DFT results

We ran HSE06 on the Ba1 Se1 Sr1 Te1(10-11) surface (space group R3m) (a half layer of Te termination above Ba, from the bulk band edges) and found that its valence band maximum below the vacuum level is 5.19 eV.

When the O3 Sn2 Sr1(010) surface (space group Pcca) (2 Sn termination above 3 O, from the bulk band edges) is calculated with r²SCAN+rVV10, the valence band maximum below the vacuum level is 5.61 eV.

When the Ca2 O4 Si1(011) surface (space group P21/c) (CaO termination above Ca, from the bulk band edges) is calculated with r2SCAN, the valence band maximum below the vacuum level is 5.60 eV.

We ran r2SCAN on the (110) surface of Sr(NO3)2 (space group Pa-3) (ending in half a plane of O over NO2, from the bulk band edges) and found that its valence band maximum below the vacuum level is 8.18 eV.